Calculated properties

compound & symmetry & theory & result \\
\hline
MgV4O10 & P-1 & r2SCAN+U & density 3.40 g/cm³; energy above competing phases 53 meV/atom \\
rhombohedral Li$_{4}$CdO$_{3}$ (10-14) & No. 166 & DFT (r2SCAN) & surface energy 0.67 J/m² \\